TiRuO4 [Cmmm], (010) surface, 6.7 Å film by DFT (PBE) => vacuum work function 5.76 eV
NbSnPtSe5S, 2D slab by SCAN (remark: doubtful: it includes the strain energy of another functional's geometry) => formation energy from the elements -0.51 eV atom⁻¹